Calculated properties

formula & symmetry & theory & R(450 nm) [%] & R(550 nm) [%] & R(633 nm) [%] & R(650 nm) [%] \\
\hline
ordered Sr$_{0.5}$Ca$_{0.5}$Zn & Amm2, #38 & r2SCAN & 59 & 65 & 71 & 73 \\
Mg & Im-3m & r2SCAN & 92 & 91 & 92 & 92 \\
Sc$_3$Mg$_3$Pd$_2$Pt & P$\bar{6}$2m, #189 & r2SCAN & 45 & 55 & 62 & 62 \\
YMg9Zn2 & I41/amd & r2SCAN & 75 & 74 & 74 & 75 \\
CaSc5Ag6 & Immm & r2SCAN & 38 & 38 & 47 & 49 \\
Sr$_3$Sn$_4$ & Cmcm, #63 & r2SCAN & 52 & 50 & 54 & 53 \\
NbIrB$_3$ & Cmcm, #63 & r2SCAN & 56 & 51 & 53 & 54 \\
Ni$_2$PdSe$_6$ & C2/m, #12 & r2SCAN+rVV10 & 64 & 67 & 64 & 64 \\
SrNi4Ge6 & I-42m & r2SCAN & 57 & 56 & 55 & 55 \\
Ba$_3$RhAg & P2$_1$/m, #11 & r2SCAN & 43 & 43 & 42 & 42 \\
Ti3Mn & Immm & r2SCAN & 60 & 57 & 55 & 55 \\
Sr$_3$SnN & Cmmm, #65 & r2SCAN+rVV10 & 41 & 37 & 37 & 36 \\